{"compound": "tetragonal Br1 K3 O1(100) slab", "space_group": "P4/mbm", "system": "7.3 Å thick film", "method": "DFT-PBEsol", "computed band gap [eV]": 1.1}
{"compound": "tetragonal C2 Hf3 N3 Zr2", "space_group": "I4mm", "method": "DFT-PBEsol", "elastic constant C33 [GPa]": 575.8, "elastic constant C44 [GPa]": 166.3, "Poisson's ratio (Hill average)": 0.210, "longitudinal speed of sound in a polycrystal [km/s]": 6.893, "transverse speed of sound in a polycrystal [km/s]": 4.178, "elastic Debye temperature [K]": 602.0}
{"compound": "β-Mn₃Al₉Si", "system": "Pb_Al center (13-fold site), 1 out of 18", "method": "DFT-r2SCAN", "lattice constant a [Å]": 7.551, "lattice constant c [Å]": 7.764, "mean distance from the doped site to its 13 nearest neighbours [Å]": 2.934, "change in volume per atom [%]": 3.215}
{"compound": "rhombohedral ordered Cs₀.₂₅Rb₀.₇₅ScS₂", "space_group": "R3m", "method": "SG4", "mean electron effective mass [m_e]": 0.74}
{"compound": "cubic Pt12 W1", "space_group": "Im-3", "method": "DFT-PBEsol", "bulk modulus [GPa]": 265}
{"compound": "MgFe6Ge4", "space_group": "R-3m", "system": "(10-11) surface, 4.2 Å film", "method": "DFT-PBEsol", "surface energy [J/m2]": 1.5}
{"compound": "hexagonal Au1 P1 Sr1(11-20) slab", "space_group": "P6₃/mmc", "system": "4.3 Å thick film", "method": "sX-LDA", "computed smallest direct gap [eV]": 1.132}
{"compound": "tetragonal Co3 Cu1(110) slab", "space_group": "P4/mmm", "system": "8.7 Å thick film", "method": "DFT-HSE06", "remark": "doubtful: the cells may be in different spin or electronic states, so their differences needn't come from the stated change", "density of states within about 0.2 eV of the Fermi level [states/eV per atom]": 0.171, "spin polarisation near the Fermi level [%]": 11.15, "largest spin moment on one atom [μB]": 2.208}
{"compound": "tetragonal Ba1 Cl4 Pb1(101) slab", "space_group": "P4/mmm", "system": "16.3 Å thick film", "method": "DFT-HSE06", "computed band gap [eV]": 4.3}
{"compound": "rhombohedral Se3 Te4 Y8 Zn1", "space_group": "R-3m", "system": "neutral V_Te center (site 1 of 2), supercell size: 32 atoms, reference: pure elements", "method": "optB88-vdW", "remark": "doubtful: it includes the strain energy of another functional's geometry", "formation energy [eV]": 4.1}
{"compound": "tetragonal ordered In₀.₆Al₀.₄As₀.₂Sb₀.₈(100) slab", "space_group": "I-4m2", "system": "8.9 Å thick film", "method": "DFT-r2SCAN", "surface energy [J/m2]": 0.5}
{"compound": "tetragonal Eu1 Ge1 Li2 S4(100) slab", "space_group": "I-42m", "system": "16.2 Å thick film", "method": "DFT-PBEsol", "electron affinity [eV]": 4.4}
{"compound": "orthorhombic Ag1 As4 Cu3 La2", "space_group": "C222", "system": "Ge_As center (site 2 of 3), 1 out of 12", "method": "r2SCAN+SOC", "density of states within about 0.4 eV of the Fermi level [states/eV per atom]": 0.184}
{"compound": "cubic ordered W₀.₅Mo₀.₅", "space_group": "Fd-3m", "method": "PBEsol+DMFT", "largest lasting moment of a d shell in the paramagnet [μB]": 0.050, "largest instantaneous moment of a d shell [μB]": 1.729, "mass enhancement of the quasiparticles": 1.045}
{"compound": "monoclinic ordered Sn₀.₁₂₅Ge₀.₆₈₇₅Si₀.₁₈₇₅", "space_group": "Pm", "method": "DFT-HSE06", "computed widest gap near the Fermi level [eV]": 0.350, "computed gap between filled and empty levels [eV]": 0.350}
{"compound": "monoclinic O10 S1 Se1 Sn2", "space_group": "C2", "method": "MACE-MPA-0 (machine-learned potential)", "bulk modulus [GPa]": 56}
{"compound": "In1 N1 Zr2", "system": "(11-20)-oriented film, about 10 Å thick, orientation given in the ordered crystal's axes, with bismuth in place of the outermost indium", "method": "DFT-PBEsol", "computed band gap [eV]": 0.0}
{"compound": "trigonal Cd1 Ga2 O6 Si1", "space_group": "P-3m1", "system": "neutral V_Ga center, cell size N_atoms = 40", "method": "N12-SX", "computed widest gap near the Fermi level [eV]": 1.796, "computed gap between filled and empty levels [eV]": 0.000, "net spin moment of the cell [μB]": 3, "largest spin moment on one atom [μB]": 0.791}
{"compound": "monoclinic Co1 Si1 Ti1", "space_group": "P2₁/m", "method": "DFT (LDA)", "remark": "doubtful: it includes the strain energy of another functional's geometry", "formation energy [eV/atom]": -0.9}
{"compound": "rhombohedral Cl1 O3 Tl1", "space_group": "R3m", "system": "neutral Cl_Tl center, cell size N_atoms = 35", "method": "DFT (LDA)", "remark": "doubtful: the moment doesn't fit the electron count, so bands are partly filled on this k-mesh", "net spin moment of the cell [μB]": 1.815, "largest spin moment on one atom [μB]": 0.651}
{"compound": "As1 C1 Sb2 Zr4", "system": "(11-20)-oriented film, thickness ≈ 7 Å", "method": "DFT-PBEsol", "work function [eV]": 4.0}
{"compound": "monoclinic GeO2", "space_group": "P21/c", "system": "(001) surface, 7.0 Å film", "method": "DFT-HSE06", "computed smallest direct gap [eV]": 4.115, "experiment": "bulk GeO2 (rutile, P42/mnm): band gap 4.68 eV"}
{"compound": "tetragonal Au4 In3 Sb1", "space_group": "I4/mmm", "method": "DFT-PBEsol", "remark": "doubtful", "density of states within about 0.4 eV of the Fermi level [states/eV per atom]": 0.349}
{"compound": "cubic Mo1 Nb1(110) slab", "space_group": "Pm-3m", "system": "11.3 Å thick film", "method": "WC", "density of states within about 0.2 eV of the Fermi level [states/eV per atom]": 0.842}